{"compound": "GeTe", "space_group": "R3m, rhombohedral", "system": "polar rhombohedral structure, in uniaxial strain normal to (11-20), lateral lattice held", "method": "r²SCAN", "remark": "past the first instability in r2SCAN", "bond distance r_Ge–Te (bond with the largest elongation, ε_tensile = 6%) [Å]": 3.418, "bond distance r_Ge–Te (bond with the largest elongation, ε_tensile = 9%) [Å]": 3.479, "bond distance r_Ge–Te (bond with the largest elongation, ε_tensile = 12%) [Å]": 3.546, "bond distance r_Ge–Te (bond with the largest elongation, ε_tensile = 15%) [Å]": 3.615, "bond distance r_Ge–Te (bond with the largest elongation, ε_tensile = 18%) [Å]": 3.688, "bond distance r_Ge–Te (bond with the largest elongation, ε_tensile = 21%) [Å]": 3.758}